Computed values

Mn substituting for Ru (site 1 of 2) in Ba4LaRu3O12 (C2/m) (1 in 6) was studied in hybrid DFT (HSE06) (remark: doubtful: it includes the strain energy of another functional's geometry), where its energy of substitution equals -2.04 eV.